With PBEsol, we obtain for Zr3RhPd2Al3 (P-62m, No. 189) (remark: without LO-TO splitting) a maximum zone-center phonon frequency (no LO-TO splitting) of 319 1/cm.
With PET-MAD-S 1.6 (machine-learned potential), we obtain for Ra2CaWO6 (Fm-3m, No. 225) (remark: without LO-TO splitting) a maximum zone-center phonon frequency (no LO-TO splitting) of 705 1/cm.